Ag2MgTe2 (#43); r2SCAN with spin-orbit coupling; spin-orbit split-off energy ΔSO (r2SCAN) 0.620 eV; VBM spin splitting (r2SCAN) 12 meV; VBM k-linear spin-splitting strength (r2SCAN+SOC) 0.29 eV Å; Rashba character of the spin texture around the valence band maximum in r²SCAN 83 %; single-axis spin fraction at the valence band edge in r²SCAN 87 %